Calculated properties

Fe6Co4PdNi in No. 99, Mn-on-Fe substitution (site 6 of 6), 16.7% Mn doping by LDA (remark: doubtful) -> density of states N(E) averaged over approximately EF ± 0.4 eV 1.573 states/eV per atom, spin polarisation in the vicinity of the Fermi level -35.31 %, net spin magnetization integrated over the cell 15.05 μ_B, maximum local spin moment 2.796 μ_B
Al2SiSe in I-42d, As substituting for Si, 1 in 8 by r2SCAN+SOC -> ΔE_sub -0.43 eV
MgHgGe2As4 in No. 5 by r2SCAN0 -> computed band gap 1.51 eV
HfTa2Ge2 in P4/mbm by SCAN+rVV10 -> mean atomic volume 16.6 A^3/atom
LaScZn8Ga4 in C2/m by HSE06 -> computed band gap 0.00 eV
güggenite (MgCu2O3) by r²SCAN -> density of states N(E) averaged over approximately EF ± 0.4 eV 0.344 states/eV per atom
CdSn3Se4(10-10) surface in No. 166, 3.6 Å slab by HISS -> ionization potential 5.23 eV
CdIn2Se4 (cadmium indium selenide) in No. 121, neutral vacant Cd site, simulation box of 28 atoms by HISS (remark: doubtful: the cell, or its vacuum, may be too small for this result) -> computed maximum gap around the Fermi energy 1.189 eV, computed gap between the highest occupied and lowest unoccupied levels 1.189 eV; vs lab value: undoped CdIn2Se4 (α, P-42m): band gap = 1.55 eV (indirect, photoconductivity)
BaSr2Si3O9 in No. 160 by revTPSS (remark: doubtful: it includes the strain energy of another functional's geometry) -> excess enthalpy over a mechanical mixture of R-3m BaSiO3 and R-3m SrSiO3 10.97 meV/atom
InAl4PSb4 in No. 82 by WC (remark: doubtful: it includes the strain energy of another functional's geometry) -> ΔHf -0.20 eV atom⁻¹
Ir2RhAl8(001) surface in No. 71, 17.1 Å slab by HSE06 -> workfunction 4.75 eV
HfTi3Pt6Ni6 in No. 42 by BEEF-vdW (remark: doubtful: it includes the strain energy of another functional's geometry) -> ΔHf -0.70 eV atom⁻¹
In3GaP2As2 in No. 42, neutral As-on-P antisite, vs. pure elements, 32 atoms/cell by HSE06 (remark: doubtful: it includes the strain energy of another functional's geometry) -> energy of formation -0.02 eV
K2LiSb in No. 63, Zn-on-Li substitution, 1 out of 8 by HSE06 (remark: doubtful: the moment doesn't fit the electron count, so bands are partly filled on this k-mesh) -> computed maximum gap around the Fermi energy 1.210 eV, computed gap between the highest occupied and lowest unoccupied levels 0.000 eV, net spin magnetization integrated over the cell 0.500 μ_B, maximum local spin moment 0.043 μ_B
Y2ZnIn(110) surface in No. 225, 10.3 Å slab by LDA -> workfunction 3.91 eV
ScAgTe2(001) surface in No. 113, 4.6 Å slab by HISS+SOC -> CBM depth below vacuum 3.81 eV
HfIr2Ga in Fmmm by r2SCAN+SOC -> mean atomic volume 15.6 A^3/atom
Mg2SnGeN4 in No. 31, In-on-Sn substitution, 1 out of 4 by r²SCAN -> computed maximum gap around the Fermi energy 1.833 eV, computed gap between the highest occupied and lowest unoccupied levels 0.000 eV
TiMo2Al8 in No. 8, W-on-Mo substitution (next to 12 Al), 1 out of 10 by r²SCAN -> unit-cell parameter a 9.240 angstrom, b-axis length 3.710 angstrom, lattice constant c 9.938 angstrom, average bond length at the dopant site (12 nearest neighbors) 2.783 angstrom, relative variation of the volume per atom -0.022 %
Mg2Pb2Se3Te(010) surface in No. 1, 4.2 Å slab by PBEsol -> surface energy σ 0.28 J m⁻²
CaAuBi2(100) surface in No. 139, 11.7 Å slab by PBEsol -> surface energy σ 0.59 J m⁻²
Zr4Bi3 in No. 220, Sn-on-Bi substitution, 1 out of 12 by LDA -> density of states N(E) averaged over approximately EF ± 0.4 eV 0.815 states/eV per atom
Ta2Nb in I4/mmm, neutral O interstitial, 27-atom cell by BEEF-vdW -> density of states N(E) averaged over approximately EF ± 0.4 eV 1.152 states/eV per atom
Ir3Si, thin film exposing the (101) face, t ≈ 11 Å, outermost Ir atoms replaced with Rh by PBEsol -> mean nearest-neighbour (NN) spacing 2.432 angstrom, distance between the outermost atomic planes 9.096 angstrom, nearest-neighbor distance between a substituted site and the rest of the film 2.388 angstrom